Computed values

compound & space group & system & functional & remark & result \\
\hline
alpha-quartz silica & No. 154 & (B$_{Si}$–V$_{O}$) defect complex, net spin 0 μB at charge +1 and 1 μB at charge 0, in a metastable form at charge 0 & DD-r2SCAN + one-dimensional multiphonon theory with HSE06 coupling & one vibration describes it poorly; from an extrapolated curve; near or past the s-wave limit, so it only shows fast capture; such values missed their lab check badly, and real capture can be far faster & direct multiphonon capture cross-section at 300 K (electron capture at charge +1) 3.4e-13 cm² \\
H atom transfer from adsorbed AlH(CH$_3$)I to the Al-terminated Al$_3$Ti(110) surface, leaving Al(CH$_3$)I* & - & - & RPBE//rev-vdW-DF2 & this method puts whole depositions too far uphill & reaction energy (each species adsorbed separately) 0.05 eV \\
first transition state in the aqueous cleavage of the Si-Si bond of SiHF-Si on an edge of a ten-atom cage cut from silicon and capped with H, as on a (100) face (a cluster model of silicon) by water & - & 3 further explicit waters, in pure water, associative path; at this point: Si-O forms and 2 H transfers & ωB97M-V/SMD//B3LYP-D4 & - & Si-Si Wiberg bond order (bond to the leaving group) 0.94; intrinsic atomic orbital charge on the central Si 0.79 e; intrinsic atomic orbital charge on the leaving Si 0.01 e; Si-O Wiberg bond order (forming bond) 0.51 \\
SiI$_3$* → SiI$_2$* + I* on the Sc/Si-terminated ScSi(010) surface (lattice constants c < a < b) & - & - & harmonic transition-state theory on optB88-vdW//rev-vdW-DF2 & the same calculation in rev-vdW-DF2 missed its lab check on barriers; the program warned about an electronic state; the saddle is mainly another motion than the bond's breaking; a reactant or product has no intact minimum; further bonds break past the saddle & log10 of the forward rate constant in s⁻¹ (200 °C) 10.7; log10 of the forward rate constant in s⁻¹ (300 °C) 11.0; log10 of the forward rate constant in s⁻¹ (400 °C) 11.2 \\
Ta(NMe2)5 adsorbed on hydroxylated anatase TiO2(001), with 4.7 terminal OH per nm² & - & coverage 0.78 per nm², reacted: TaC10H31N5 (with H from the surface, on O) & rev-vdW-DF2//r2SCAN+rVV10 & not checked against measurements; the real surface's reconstruction is left out; other products may be lower & reactive adsorption energy from the gas (negative if exothermic) -1.61 eV \\
amorphous In-Ga-Zn oxide (In:Ga:Zn = 4:2:3) & - & O atom (of a hydroxyl; neighbours Zn at 1.93 Å (which has 4 O), Zn at 2.02 Å (5 O), Zn at 2.38 Å (5 O); H at 0.971 Å; 0.97 Å from the defect) at interstitial H (charge -1; as a hydroxyl; nearest metals Zn at 2.4 Å, Zn at 2.4 Å, Ga at 2.5 Å, Zn at 2.6 Å and Ga at 2.8 Å) & HSE06 on r2SCAN geometries & such values missed their lab check; a learned potential made the glass; it may ionize in a larger cell; metals trap two of the electrons, and in HSE06 such forms are almost never as stable as charge +1 & quadrupole coupling C_Q of ¹⁷O -5.82 MHz; field-gradient asymmetry η 0.46 \\
MnP-type NiSi & Pnma & N on Si's site & RPBE & not checked against measurements & lowest principal value of the elastic dipole (positive if it expands the crystal) -6.0 eV; middle principal value of the elastic dipole (positive if it expands the crystal) -5.2 eV; highest principal value of the elastic dipole (positive if it expands the crystal) -0.5 eV \\
dissociation of Al(N(CH$_3$)$_2$)2(Me-amd)* into Al(N(CH$_3$)$_2$)(Me-amd)* and N(CH$_3$)$_2$* on Al/Co-terminated CoAl(110) & - & Me-amd: N,N'-dimethylacetamidinate & harmonic transition-state theory on r2SCAN+rVV10//rev-vdW-DF2 & the same calculation in rev-vdW-DF2 missed its lab check on barriers; the program warned about an electronic state; a lower path, on which other bonds change too, may exist; the slab's lower magnetic state isn't used & log10 of the forward rate constant in s⁻¹ (200 °C) 7.5; log10 of the forward rate constant in s⁻¹ (300 °C) 8.3; log10 of the forward rate constant in s⁻¹ (400 °C) 8.9; log10 of the backward rate constant in s⁻¹ (300 °C, per site at unit coverages) 0.3; log10 of the reaction probability per collision from the gas (300 °C) 0.0 \\
4H-silicon carbide & - & B$_{C}$, 4H polytype, quasi-cubic (k) C site, charge -1, no free-carrier scattering, 1e20 defects/cm³, averaged over directions & r2SCAN + T-matrix and Boltzmann transport & this method missed its lab check on dopants that give free carriers; the defect's scattering is probably a little low; the change in the bonds probably reaches beyond the atoms calculated & lattice thermal conductivity at 200 K 836 W/(m K); lattice thermal conductivity at 400 K 255 W/(m K); lattice thermal conductivity at 600 K 150 W/(m K) \\
a free-standing (100) film of 6 cation layers cut from antipolar orthorhombic (Pbca) HfO2 & - & indexed on a 10.0 × 5.2 × 5.0 Å cell, with 1 × (O replaced by NH) on each face per 26 Å² cell & HSE06 on r2SCAN+rVV10 geometries & not checked against measurements & surface energy (mean of both faces, relative to the crystal and free NH3 and H2O at 0 K) 2.6 J/m2; energy relative to the bulk monoclinic (P21/c) phase and free NH3 and H2O at 0 K 763.2 meV per cation; energy of the crystal that it was cut from relative to the bulk monoclinic (P21/c) phase 57.8 meV per cation; energy change from the bare film (per O replaced by NH, taking up NH3 and giving off H2O, negative if favorable) 1.031 eV \\
second transition state in the aqueous oxidation of the Si-H bond of SiH(SiH3)2-H (a cluster model of silicon) by ClO⁻ & - & 3 further explicit waters, etchant at 1 mol/L, multistep oxidation; at this point: H-O forms, Si-H breaks and O-Cl breaks & B3LYP-D4/C-PCM & - & Si-H distance (bond to the leaving group) 1.570 Å; magnitude of the imaginary frequency 462 cm-1 \\
H-terminated GaN(0001) apart from the reaction site & - & reaction SiH4(g) + NH2* → NH(SiH3)* + H2(g) (exchange with a surface group; the two bonds swap partners) at a surface Ga atom, H on three top atoms in four, a neighbouring Ga bears H, 1.05 nm² cell & ωB97M-V//r2SCAN+rVV10 & not checked against measurements; the surface rearranged as it relaxed & adsorption energy before reaction (negative if bound) -0.62 eV; reaction energy (from the separated reactants to the separated products) -0.57 eV; reaction energy (from the separated reactants to the adsorbed products, before desorption) -0.84 eV; desorption energy of the gaseous product 0.26 eV \\
adsorbate-free Mo(110) & - & C atom (in C6H5S; bonded to H and 2 C, and to 2 Mo of the surface) of reacted PhSH (split into C6H5S (on Mo) and H (on Mo)), coverage 0.89 per nm² & r2SCAN ΔSCF on r2SCAN+rVV10 geometries & its lab check passed, but had no case like this; other products may be lower & core-level C 1s binding energy (from the Fermi level, calibrated to one measured line) 284.52 eV \\
a 3-atom W cluster on TiN(111), with a full layer of NH in the places of the next N & - & lowest flat-lying form & r2SCAN+rVV10 & an idealized termination & shortest W-W distance within the cluster 2.28 Å; shortest distance to a surface N atom 2.01 Å; net Bader charge on the cluster 1.21 e; net Hirshfeld spin moment on the cluster 1.6 μB; adhesion energy against the free cluster frozen in this shape (positive if bound) 3.12 eV \\
C$_5$H$_8$NO$_2$⁻ anion in water & - & singlet; ligand, in any protonation state: L-prolinate & ωB97M-V/SMD//B3LYP-D4 with no outer waters & - & HOMO energy -8.525 eV; LUMO energy (may be a diffuse state) 1.207 eV; continuum solvation energy -295.2 kJ/mol; dipole moment (about the center of mass) 11.22 D \\
gas-phase oxygen transfer RhCp + N2O → RhOCp + N2 & - & - & r2SCAN-D4//ωB97X-D3(BJ) & the same calculation in ωB97M-V missed its lab check on transition metals' reaction enthalpies & reaction enthalpy at 298 K -278.9 kJ/mol \\
amorphous In-Ga-Zn oxide (In:Ga:Zn = 2:1:3) & - & O atom (bonded to 1 In and 3 Zn; 3.51 Å from the defect) at an O vacancy (charge +2; the missing O was bonded to 2 In, 1 Ga and 1 Zn; nearest metals In at 2.2 Å, Ga at 2.3 Å, In at 2.3 Å, Zn at 2.9 Å and Zn at 3.4 Å) & HSE06 on r2SCAN geometries & such values missed their lab check; a learned potential made the glass; includes a lasting rearrangement of the glass & quadrupole coupling C_Q of ¹⁷O -1.83 MHz \\
self-trapped holes (a peroxide at charge +2) in amorphous In2O3 & - & on atoms within a few Å of an O site at the top of the valence band, originally bonded to In at 2.06 Å, In at 2.10 Å, In at 2.12 Å & DFT (r2SCAN) & a learned potential made the glass; not checked against measurements, and a related check on crystals missed; one site in one model; includes a lasting rearrangement of the glass & transition level below conduction band (+2/0) 0.90 eV; transition level above valence band (+2/0) 0.02 eV \\
Si0.5Ge0.5(100), with OH on each dimer's Si and H on its Ge, on alternate sides of the row & - & etch step (*Ge)(*GeH)(*Si)Si(OH) + HBr(g) → (*Ge)(*GeH)(*Si)SiBr + H2O(g) (HBr replacing OH), at the Si that starts bonded to O at 1.66, Si at 2.36, Ge at 2.40 and Ge at 2.47 Å, whose 1.66 Å bond breaks, 1.22 nm² cell & HSE06-D3(BJ)//r2SCAN+rVV10 & its k-points omit Γ, so the gap may be too wide; one random arrangement of the alloy & calculated gap of the thin slab with its surface states (before the step) 1.89 eV; highest occupied level of the slab (before the step, relative to vacuum) -4.99 eV; lowest unoccupied level of the slab (before the step, relative to vacuum) -3.10 eV; calculated gap of the thin slab with its surface states (at the transition state) 1.86 eV; calculated gap of the thin slab with its surface states (after the step, with any gaseous product gone) 1.90 eV; highest occupied level of the slab (after the step, with any gaseous product gone, relative to vacuum) -5.19 eV \\
polar o-phase (Pca21) Hf$_{0.5}$Zr$_{0.5}$O$_2$ containing uncompensated O vacancies at a site concentration of 1.56% & - & (001) film at +2% biaxial strain, one quasi-random Hf16Zr16O63 cell, single domain, axis 1 the long one and 3 along the polarization as counted from fluorite & r2SCAN+rVV10 & not checked against measurements & elastic constant C44 87 GPa; elastic constant C55 77 GPa; elastic constant C66 111 GPa \\
organosilicate glass (SiCOH) with CH3/Si = 2/3 (Si$_{27}$C$_{18}$O$_{45}$H$_{54}$ model) & - & one H2 molecule, at one cell's bottleneck, centred 1.58 Å from the nearest atom of the undisturbed glass, closest contact H to H 2.11 Å & r2SCAN on r2SCAN+rVV10 geometries & not checked against measurements; the glass is a bond-switching model & barrier to permeation (highest point of the easiest path through the glass, relative to the free gas) 0.14 eV; barrier to diffusion (highest point of the easiest path through the glass, relative to the lowest site) 0.16 eV \\
rutile TiO$_2$ with 2 Ti replaced by Al and 1 oxygen vacancy in a supercell of 8 formula units & - & lowest arrangement found, (001) film at -2% biaxial strain, space group Cm & r2SCAN+rVV10 & not checked against measurements & effective coordination number of Ti 5.4; largest displacement of Ti from its ideal site 0.42 Å; largest displacement of O from its ideal site 0.28 Å \\
intermetallic Ru$_2$Al$_3$ & No. 139 & Ni$_{Al}$, the 2a Al site & DFT (r2SCAN) & - & relaxation volume (245-site supercell) -2.4 Å³; distance from the defect atom to the nearest Ru atom 2.62 Å; Bader charge of the Ni defect atom 0.01 e \\
O vacancy in amorphous In–Ga–Zn–O with a cation ratio In:Ga:Zn of 3:2:1 & - & mean over samples & HSE06 (relaxed in HSE06) & a learned potential made the glass; not checked against measurements & long-range migration barrier from the deepest site (charge +2) 1.38 eV \\
rutile TiO$_2$ with 2 Ti replaced by Sc and 1 oxygen vacancy in a supercell of 12 formula units & - & lowest arrangement found, stress-free, space group Pm & HSE06 on r2SCAN+rVV10 geometries & not checked against measurements; the rutile cell can't hold a distortion that may lower it & calculated band gap 3.5 eV \\
clean Ir(111) surface after uptake of 7.9 N atoms/nm² & - & 0.76 nm² cell & r2SCAN+rVV10 & - & number of broken back bonds in the cell 0.0 \\
O adsorbed on clean RuAl(110), coverage 12.0 nm⁻² & - & reaction 1/2 O2(g) → O(surface), 1.00 nm² cell & rev-vdW-DF2//r2SCAN+rVV10 & r2SCAN+rVV10 missed its lab check; a rebuilt layer, which a real surface needn't reach; r2SCAN+rVV10's magnetism here may be an artefact; this coverage is unstable against its neighbours, or a lower structure was missed & mean reaction energy (from zero up to this coverage) -3.57 eV; mean reaction energy (from 8.0 per nm² up to this coverage) -3.36 eV \\
surface reaction Al(C$_2$H$_5$)F$_2$_ads → AlF$_2$_ads + C$_2$H$_5$_ads at the Al/Rh-terminated (110) surface of RhAl & - & - & rev-vdW-DF2 & - & Al-C distance in the transition state (breaking bond) 2.41 Å; magnitude of the transition state's imaginary frequency (rigid slab) 56 cm-1; net Bader charge on the adsorbate in the transition state -0.30 e; zero-point correction to the forward barrier -0.06 eV \\
transition state of the gas-phase ligand exchange Ru(C2H5)Cp(CO)2 + AlCl3 → RuCpCl(CO)2 + Al(C2H5)Cl2 & - & singlet path & ωB97X-D3(BJ) & - & magnitude of the imaginary frequency 170 cm-1; total Hirshfeld charge on the first reactant's atoms 0.45 e \\
formation of MoCl$_4$ and CO$_2$ from MoOCl$_4$ and CO by gas-phase O-atom transfer & - & - & transition-state theory with Eckart tunneling on PBE0-D3(BJ)//ωB97X-D3(BJ) & the same calculation in ωB97M-V missed its lab check on rates; needs a change of spin, so may be far slower; a far lower saddle may exist & log10 of the rate constant in cm³ molecule⁻¹ s⁻¹ (100 °C, singlet path, high-pressure limit) -32.1; log10 of the rate constant in cm³ molecule⁻¹ s⁻¹ (200 °C, singlet path, high-pressure limit) -28.2; log10 of the rate constant in cm³ molecule⁻¹ s⁻¹ (300 °C, singlet path, high-pressure limit) -25.6; log10 of the rate constant in cm³ molecule⁻¹ s⁻¹ (400 °C, singlet path, high-pressure limit) -23.8 \\
second intermediate that forms as H$_3$PO$_4$ cleaves the Si–N bond of an aqueous Si(NHSiH$_3$)$_2$F-NHSiH$_3$ cluster representing silicon nitride & - & 3 further explicit waters, etchant at 1 mol/L, associative path; at this point: adduct & B3LYP-D4/C-PCM & - & Si-N distance (bond to the leaving group) 1.719 Å; Si-O distance (new bond) 1.704 Å; angle between the new bond and the bond to the leaving group 119 degrees \\
CCHCHC(CC)CC* on Ru(10$\bar{1}$1) & - & - & r2SCAN+rVV10//rev-vdW-DF2 & the same calculation in rev-vdW-DF2 missed its lab check & formation energy (against CH4(g) and H2(g)) 9.15 eV \\